According to DFT-LDA, the hafnium titanium tin sulfide HfTiSnS6 (space group R3) (remark: doubtful: it includes the strain energy of another functional's geometry) has a formation energy of -1.1 eV per atom. According to PET-OMAD-S (machine-learned potential), In<sub>2</sub>Cu<sub>6</sub>Y<sub>6</sub>Ge (space group #12) has a formation energy of -0.4 eV per atom. At the DFT (PBEsol) level, In<sub>4</sub>Sc<sub>4</sub>Lu<sub>3</sub>YO<sub>2</sub> (space group #38) (remark: doubtful: it relaxed to a cell whose proportions differ from the given one's by over 8%) shows a formation energy of -1.2 eV per atom. According to DFT (PBEsol), PtRh<sub>2</sub>Ru (space group #99) has a formation energy of 0.0 eV per atom. According to MACE-MPA-0+D3(BJ) (machine-learned potential), Ag<sub>2</sub>CaGeS<sub>4</sub> (space group #23) has a formation energy of -0.8 eV per atom. According to PET-OMat-S (machine-learned potential), Ga<sub>2</sub>Au<sub>2</sub>Ba (space group #139) has a formation energy of -0.6 eV per atom. According to r2SCAN+D3(BJ), AgSeO3 (space group P21/m) has a formation energy of -0.5 eV per atom. At the r2SCAN meta-GGA level, YIr3AlB (space group P63/mmc) shows a formation energy of -0.6 eV per atom.